| Compound | Case | Method | Energy of formation for net charge +1 with the electron chemical potential at the VBM [eV] | Energy of formation for net charge 0 with the electron chemical potential at the VBM [eV] | Energy of formation for net charge -1 with the electron chemical potential at the VBM [eV] |
|---|---|---|---|---|---|
| scheelite-type CaMoO$_{4}$ | H interstitial defect, under the most favorable growth conditions for the defect | r²SCAN with HSE06 band edges | -1.88 | 1.87 | 6.54 |